Relaxed structures from a DFT study of these cases:
- a Si dangling bond (backed by three C) with added Cl near the interface of Al2O3 on 4H-SiC(0001)
- a Si dangling bond (backed by three C) near the interface of Al2O3 on 4H-SiC(0001)

They can include metastable forms and reference structures, such as a clean host or a free molecule. Learned potentials proposed many of the starting structures, and made any amorphous part.

A periodic cell (Al50C75ClH3O81Si75, charge +2), relaxed in r2SCAN:
285
Lattice="11.0974 0 0 -0.4268 11.0892 0 0.2194 0.2714 24.2736" pbc="T T T"
C 8.173 0.785 0.113
C 10.316 3.065 0.212
C 7.306 3.735 0.203
C 4.272 4.434 0.167
C 6.474 6.647 0.214
C 0.421 8.194 0.196
C 5.576 9.621 0.172
C 0.046 0.08 0.264
C 5.169 1.511 0.304
C 3.413 7.517 0.268
C 8.667 8.899 0.252
C 2.571 10.479 0.261
C 2.206 2.332 0.356
C 1.275 5.221 0.354
C 9.45 5.964 0.418
Si 6.482 0.253 0.796
Si 8.599 2.506 0.784
Si 5.607 3.261 0.836
Si 4.738 6.176 0.763
Si 6.88 8.385 0.788
Si 0.457 1.833 0.877
Si 7.721 5.434 0.895
Si 1.694 7.003 0.864
Si 3.923 9.202 0.903
Si 0.872 9.872 0.878
Si 8.988 10.665 0.854
Si 3.492 1.065 0.976
Si 2.642 4.045 0.996
Si 10.693 4.72 1.047
Si 9.906 7.679 0.983
C 6.462 0.292 2.717
C 8.592 2.515 2.717
C 5.594 3.265 2.743
C 4.726 6.222 2.7
C 6.897 8.432 2.708
C 9.017 10.662 2.748
C 3.466 1.054 2.818
C 0.485 1.796 2.769
C 2.609 4.02 2.839
C 7.724 5.464 2.781
C 1.741 6.959 2.769
C 9.873 7.698 2.835
C 3.881 9.2 2.772
C 0.906 9.919 2.763
C 10.709 4.732 2.876
Si 1.752 0.551 3.414
Si 9.863 1.297 3.389
Si 6.888 2.021 3.362
Si 3.91 2.783 3.433
Si 8.989 4.225 3.429
Si 6.014 4.988 3.387
Si 3.042 5.752 3.418
Si 8.153 7.194 3.404
Si 5.182 7.939 3.36
Si 2.182 8.683 3.408
Si 10.292 9.43 3.414
Si 7.311 10.154 3.373
Si 4.342 10.905 3.411
Si 0.905 3.504 3.458
Si 0.052 6.467 3.458
C 1.755 0.553 5.3
C 9.865 1.301 5.287
C 6.877 2.03 5.27
C 3.897 2.776 5.313
C 0.908 3.507 5.331
C 9.002 4.243 5.314
C 6.015 4.995 5.284
C 3.04 5.74 5.307
C 0.053 6.468 5.33
C 8.153 7.207 5.293
C 5.172 7.945 5.267
C 2.184 8.684 5.297
C 10.294 9.436 5.298
C 7.306 10.161 5.27
C 4.323 10.905 5.294
Si 6.455 0.306 5.913
Si 3.463 1.047 5.927
Si 0.474 1.783 5.938
Si 8.574 2.523 5.93
Si 5.607 3.27 5.923
Si 2.615 4.011 5.943
Si 10.714 4.741 5.947
Si 7.724 5.485 5.925
Si 4.745 6.229 5.928
Si 1.758 6.964 5.947
Si 9.861 7.71 5.926
Si 6.874 8.443 5.915
Si 3.893 9.179 5.922
Si 0.903 9.918 5.931
Si 9.008 10.666 5.916
C 6.449 0.301 7.795
C 3.466 1.046 7.805
C 0.483 1.78 7.816
C 8.572 2.524 7.816
C 5.612 3.273 7.809
C 2.618 4.006 7.825
C 10.721 4.738 7.826
C 7.738 5.487 7.805
C 4.752 6.226 7.817
C 1.762 6.953 7.828
C 9.868 7.71 7.798
C 6.876 8.443 7.799
C 3.893 9.178 7.812
C 0.911 9.907 7.809
C 9.011 10.666 7.797
Si 8.141 0.796 8.445
Si 5.175 1.545 8.434
Si 10.282 3.008 8.446
Si 9.44 5.995 8.45
Si 8.582 8.943 8.438
Si 10.725 11.14 8.441
Si 2.192 2.281 8.454
Si 7.307 3.783 8.473
Si 4.325 4.497 8.453
Si 1.33 5.23 8.472
Si 6.466 6.72 8.45
Si 3.463 7.459 8.459
Si 0.474 8.186 8.456
Si 5.597 9.672 8.462
Si 2.609 10.417 8.456
C 8.124 0.788 10.334
C 5.176 1.553 10.299
C 10.274 2.99 10.321
C 9.46 6.01 10.314
C 6.48 6.717 10.329
C 0.487 8.17 10.34
C 8.586 8.949 10.306
C 2.612 10.42 10.349
C 10.735 11.123 10.319
C 2.203 2.281 10.352
C 7.314 3.803 10.388
C 4.327 4.493 10.353
C 1.332 5.21 10.372
C 3.462 7.45 10.357
C 5.593 9.664 10.359
Si 0.483 1.765 10.915
Si 8.559 2.506 10.914
Si 4.782 6.228 10.883
Si 9.008 10.662 10.922
Si 6.415 0.3 10.992
Si 3.489 1.055 10.961
Si 5.615 3.257 10.974
Si 2.62 3.996 10.979
Si 10.694 4.728 10.955
Si 7.798 5.543 11.049
Si 1.751 6.926 10.986
Si 9.869 7.727 10.973
Si 6.897 8.441 10.996
Si 3.891 9.176 10.98
Si 0.915 9.882 10.967
H 0.517 1.723 12.387
O 10.564 4.675 12.532
O 6.199 0.365 12.617
O 3.607 1.118 12.626
O 8.431 2.445 12.565
O 5.566 3.142 12.631
O 2.733 3.971 12.649
O 1.809 6.9 12.636
O 9.762 7.91 12.617
O 6.968 8.338 12.587
O 3.782 9.291 12.617
O 0.89 9.686 12.605
O 9.082 10.748 12.551
O 8.02 5.726 12.669
Cl 4.873 6.241 12.957
Al 4.271 10.85 13.515
Al 3.882 2.796 13.64
Al 8.134 7.452 13.571
Al 6.886 2.34 13.748
Al 9.345 4.114 13.676
Al 1.972 8.475 13.715
Al 10.184 9.45 13.71
Al 9.574 1.056 13.77
Al 2.604 5.423 13.944
O 10.33 2.636 14.134
O 10.523 11.149 14.397
O 7.964 1.026 14.608
O 5.083 1.823 14.631
O 7.718 3.769 14.586
O 8.707 8.931 14.623
O 2.713 10.159 14.61
O 2.09 1.765 14.798
O 3.869 4.286 14.8
O 2.816 7.096 14.771
O 0.45 8.733 14.785
O 1.253 4.593 14.948
Al 1.137 11.124 14.864
Al 0.718 2.851 15.04
O 9.747 5.242 15.056
O 5.185 10.388 15.133
O 7.618 6.837 15.236
Al 7.919 5.144 15.726
Al 6.69 11.16 15.772
Al 0.13 5.52 15.973
Al 3.834 9.597 16.065
Al 8.149 8.392 16.224
Al 4.747 1.373 16.29
Al 4.426 4.387 16.455
Al 2.826 7.165 16.521
O 10.988 2.393 16.618
Al 0.376 8.624 16.608
O 0.62 10.719 16.599
O 0.964 6.895 16.683
O 6.225 4.388 16.755
O 4.525 7.987 16.83
O 6.414 1.376 16.89
O 2.31 8.891 16.861
O 7.375 10.014 16.909
O 3.496 11.102 17.039
O 9.706 8.475 17.148
O 4.069 2.767 17.175
O 8.861 5.05 17.318
O 3.247 5.536 17.287
Al 0.249 0.956 17.566
O 0.328 4.705 17.628
Al 6.864 2.95 17.673
Al 10.035 3.565 17.729
O 7.299 7.445 17.718
Al 1.932 10.453 17.856
O 8.539 2.602 18.065
Al 5.634 7.771 18.194
O 1.858 1.111 18.391
Al 1.853 5.181 18.403
Al 8.646 6.468 18.356
Al 3.282 2.131 18.61
O 0.575 9.089 18.616
O 9.68 11.215 18.55
Al 7.113 10.31 18.682
O 5.543 9.471 18.895
Al 9.892 9.082 18.953
O 10.634 2.61 19.221
O 2.374 3.575 19.213
O 6.18 3.448 19.347
Al 9.158 1.455 19.386
O 9.82 7.245 19.418
O 2.689 10.003 19.364
O 4.602 1.184 19.491
O 5.364 6.446 19.501
O 7.369 0.811 19.563
O 8.19 9.31 19.612
O 1.678 6.446 19.678
Al 4.306 10.467 19.663
O 8.139 5.506 19.771
Al 1.774 8.422 19.819
Al 6.48 5.103 19.927
Al 1.009 2.838 20.102
Al 5.95 2.029 20.43
O 3.372 8.119 20.605
Al 9.43 6.287 20.913
O 1.521 1.368 21.044
Al 4.428 6.878 21.021
O 10.207 9.683 20.976
O 9.628 1.154 21.198
O 0.677 4.178 21.186
Al 1.505 5.813 21.408
Al 8.508 9.181 21.396
O 4.505 10.327 21.437
Al 11.166 0.255 21.466
O 1.365 9.093 21.518
O 4.436 2.562 21.603
O 3.419 5.475 21.598
O 11.019 6.834 21.742
O 8.28 7.395 21.715
O 7.21 2.332 21.793
O 6.435 5.136 21.776
O 5.711 7.87 21.853
O 9.244 4.689 22.018
Al 3.027 9.326 22.014
O 7.266 10.354 21.971
Al 3.004 1.448 22.101
Al 8.264 0.937 22.361
Al 7.654 3.952 22.502
Al -0.022 8.527 22.495
Al 5.748 9.592 22.472
Al 3.954 4.07 22.593
Al 6.875 6.777 22.551
Al 10.836 4.198 22.716
O 2.746 10.965 23.037
O 0.378 0.353 23.138
O 3.51 8.061 23.136
O 9.353 9.145 23.127
O 2.609 2.819 23.171
O 1.227 5.251 23.22
H 5.364 1.776 23.484
H 9.72 6.286 23.604

A periodic cell (Al50C75ClH3O81Si75, charge +1, net moment 1 μB), relaxed in r2SCAN:
285
Lattice="11.0974 0 0 -0.4268 11.0892 0 0.2194 0.2714 24.2736" pbc="T T T"
C 8.172 0.785 0.116
C 10.318 3.067 0.216
C 7.306 3.735 0.206
C 4.273 4.431 0.169
C 6.476 6.646 0.216
C 0.425 8.195 0.199
C 5.576 9.619 0.174
C 0.048 0.081 0.275
C 5.169 1.509 0.307
C 3.417 7.511 0.272
C 8.667 8.9 0.255
C 2.575 10.473 0.27
C 2.207 2.329 0.363
C 1.28 5.223 0.363
C 9.451 5.966 0.42
Si 6.481 0.253 0.798
Si 8.599 2.507 0.786
Si 5.604 3.26 0.837
Si 4.735 6.177 0.763
Si 6.882 8.386 0.788
Si 0.455 1.831 0.879
Si 7.722 5.435 0.897
Si 1.695 7.004 0.865
Si 3.92 9.199 0.901
Si 0.869 9.877 0.879
Si 8.99 10.666 0.854
Si 3.489 1.064 0.977
Si 2.637 4.045 0.997
Si 10.696 4.724 1.048
Si 9.906 7.683 0.984
C 6.463 0.291 2.718
C 8.594 2.515 2.719
C 5.596 3.263 2.744
C 4.728 6.22 2.701
C 6.899 8.431 2.709
C 9.018 10.661 2.749
C 3.467 1.053 2.819
C 0.486 1.796 2.772
C 2.611 4.019 2.841
C 7.726 5.464 2.783
C 1.743 6.959 2.77
C 9.875 7.698 2.836
C 3.883 9.199 2.772
C 0.907 9.918 2.766
C 10.711 4.733 2.878
Si 1.752 0.551 3.415
Si 9.864 1.296 3.39
Si 6.888 2.021 3.363
Si 3.91 2.783 3.433
Si 8.991 4.226 3.43
Si 6.014 4.988 3.387
Si 3.043 5.752 3.416
Si 8.155 7.195 3.405
Si 5.182 7.94 3.358
Si 2.183 8.683 3.409
Si 10.293 9.431 3.415
Si 7.311 10.155 3.373
Si 4.342 10.905 3.411
Si 0.906 3.504 3.458
Si 0.054 6.468 3.459
C 1.757 0.552 5.301
C 9.867 1.3 5.289
C 6.879 2.028 5.271
C 3.899 2.775 5.314
C 0.91 3.506 5.332
C 9.005 4.242 5.314
C 6.017 4.994 5.284
C 3.042 5.739 5.307
C 0.056 6.468 5.331
C 8.156 7.206 5.295
C 5.175 7.945 5.267
C 2.186 8.684 5.299
C 10.296 9.435 5.299
C 7.308 10.16 5.272
C 4.325 10.904 5.295
Si 6.458 0.304 5.913
Si 3.466 1.046 5.926
Si 0.477 1.781 5.937
Si 8.577 2.521 5.929
Si 5.61 3.268 5.922
Si 2.618 4.01 5.941
Si 10.717 4.739 5.947
Si 7.727 5.483 5.925
Si 4.749 6.228 5.927
Si 1.761 6.963 5.947
Si 9.864 7.708 5.927
Si 6.877 8.442 5.915
Si 3.897 9.177 5.921
Si 0.906 9.917 5.931
Si 9.011 10.664 5.917
C 6.451 0.301 7.796
C 3.468 1.046 7.806
C 0.484 1.779 7.817
C 8.574 2.523 7.816
C 5.614 3.272 7.809
C 2.62 4.006 7.824
C 10.723 4.738 7.826
C 7.74 5.488 7.805
C 4.754 6.227 7.817
C 1.764 6.953 7.828
C 9.87 7.709 7.8
C 6.878 8.444 7.8
C 3.895 9.179 7.813
C 0.912 9.908 7.81
C 9.012 10.665 7.798
Si 8.144 0.794 8.443
Si 5.179 1.544 8.431
Si 10.286 3.006 8.443
Si 4.329 4.496 8.447
Si 9.444 5.992 8.448
Si 6.471 6.719 8.448
Si 8.585 8.941 8.436
Si 10.727 11.138 8.439
Si 2.195 2.279 8.45
Si 7.312 3.781 8.468
Si 1.334 5.228 8.469
Si 3.466 7.458 8.455
Si 0.477 8.184 8.454
Si 5.601 9.67 8.46
Si 2.612 10.416 8.453
C 8.125 0.788 10.334
C 5.177 1.555 10.299
C 10.275 2.992 10.32
C 9.463 6.008 10.315
C 6.482 6.717 10.33
C 0.489 8.17 10.341
C 8.588 8.948 10.307
C 10.735 11.123 10.319
C 2.203 2.283 10.352
C 7.318 3.802 10.386
C 4.33 4.495 10.35
C 1.334 5.211 10.371
C 3.463 7.451 10.357
C 5.595 9.665 10.362
C 2.613 10.422 10.351
Si 0.481 1.767 10.909
Si 8.559 2.507 10.907
Si 4.782 6.231 10.874
Si 9.006 10.663 10.916
Si 6.414 0.303 10.986
Si 3.489 1.059 10.957
Si 5.617 3.261 10.961
Si 2.621 4 10.97
Si 10.695 4.731 10.951
Si 7.798 5.545 11.043
Si 1.751 6.928 10.98
Si 9.867 7.729 10.967
Si 6.895 8.443 10.992
Si 3.89 9.179 10.974
Si 0.913 9.885 10.962
H 0.512 1.723 12.383
O 10.574 4.671 12.531
O 9.081 10.746 12.548
O 6.199 0.371 12.617
O 3.612 1.127 12.628
O 8.434 2.443 12.564
O 5.573 3.15 12.624
O 2.742 3.976 12.644
O 1.81 6.9 12.635
O 9.762 7.909 12.616
O 6.968 8.334 12.585
O 3.779 9.291 12.615
O 0.887 9.69 12.605
O 8.024 5.718 12.668
Cl 4.869 6.244 12.955
Al 4.268 10.85 13.505
Al 3.917 2.819 13.616
Al 8.135 7.447 13.563
Al 6.89 2.338 13.742
Al 9.345 4.117 13.666
Al 1.972 8.477 13.706
Al 10.177 9.45 13.7
Al 9.571 1.058 13.761
Al 2.603 5.426 13.935
O 10.326 2.636 14.136
O 10.509 11.145 14.402
O 7.963 1.024 14.608
O 5.092 1.841 14.631
O 7.719 3.767 14.586
O 8.705 8.927 14.622
O 2.71 10.154 14.609
O 2.072 1.744 14.822
O 3.873 4.292 14.797
O 2.812 7.097 14.77
O 0.449 8.741 14.784
O 1.256 4.587 14.949
Al 1.123 11.109 14.864
Al 0.714 2.844 15.042
O 9.749 5.241 15.053
O 5.178 10.397 15.131
O 7.619 6.834 15.235
Al 7.925 5.142 15.721
Al 6.686 11.163 15.772
Al 0.131 5.515 15.971
Al 3.828 9.598 16.061
Al 8.147 8.39 16.222
Al 4.74 1.375 16.282
Al 4.423 4.386 16.453
Al 2.821 7.165 16.52
O 10.979 2.393 16.622
Al 0.37 8.625 16.607
O 0.608 10.707 16.603
O 0.958 6.896 16.678
O 6.22 4.386 16.759
O 4.522 7.988 16.83
O 6.407 1.376 16.891
O 2.307 8.89 16.861
O 7.371 10.013 16.907
O 3.489 11.104 17.034
O 4.063 2.767 17.174
O 9.701 8.474 17.151
O 8.862 5.053 17.316
O 3.243 5.535 17.287
Al 0.243 0.953 17.563
O 0.328 4.705 17.629
Al 6.856 2.949 17.678
Al 10.032 3.566 17.733
O 7.294 7.444 17.717
Al 1.927 10.45 17.855
O 8.533 2.607 18.07
Al 5.629 7.771 18.198
O 1.852 1.108 18.385
Al 1.853 5.179 18.409
Al 8.642 6.469 18.356
O 9.67 11.219 18.546
Al 3.277 2.126 18.609
O 0.574 9.085 18.618
Al 7.114 10.309 18.682
O 5.541 9.472 18.892
Al 9.892 9.079 18.963
O 10.629 2.614 19.224
O 2.37 3.57 19.213
Al 9.153 1.457 19.39
O 6.173 3.45 19.351
O 9.818 7.241 19.417
O 2.688 10.004 19.361
O 4.6 1.183 19.489
O 5.36 6.449 19.507
O 7.366 0.81 19.56
O 8.186 9.306 19.613
O 1.679 6.444 19.681
Al 4.305 10.465 19.667
O 8.135 5.505 19.77
Al 1.774 8.423 19.824
Al 6.476 5.105 19.933
Al 1.004 2.839 20.108
Al 5.94 2.033 20.439
O 3.374 8.123 20.604
Al 9.43 6.286 20.916
O 1.519 1.369 21.041
Al 4.426 6.883 21.036
O 10.205 9.689 20.965
O 9.623 1.156 21.197
O 0.673 4.181 21.187
Al 1.504 5.815 21.417
Al 8.51 9.182 21.401
O 4.508 10.325 21.437
Al 11.162 0.257 21.474
O 1.365 9.092 21.519
O 4.431 2.56 21.602
O 3.419 5.472 21.598
O 11.018 6.839 21.739
O 8.28 7.394 21.713
O 7.209 2.333 21.792
O 6.438 5.138 21.778
O 5.718 7.872 21.852
O 9.245 4.689 22.018
Al 3.025 9.328 22.025
O 7.266 10.356 21.97
Al 2.996 1.446 22.11
Al 8.263 0.938 22.369
Al 7.655 3.952 22.509
Al -0.017 8.525 22.509
Al 5.75 9.593 22.478
Al 3.948 4.067 22.601
Al 6.878 6.779 22.558
Al 10.838 4.201 22.725
O 2.749 10.964 23.034
O 0.383 0.356 23.138
O 3.514 8.053 23.13
O 9.358 9.146 23.122
O 2.606 2.819 23.171
O 1.227 5.254 23.219
H 5.363 1.774 23.486
H 9.722 6.287 23.606
